Calculated properties

DD-RSH-CAM predicts that Si incorporated on the Al sublattice in BaAl4O7 (space group Pnma, orthorhombic) (8d: 0.09, 0.63, 0.29) has a transition level above valence band (+1/-1) of 7.86 eV and a transition level below conduction band (+1/-1) of 0.49 eV.
r2SCAN gives the (100) surface of Y4AuAl12 (space group Im-3m) (ending in AuAl8 over Al) a work function of 4.3 eV.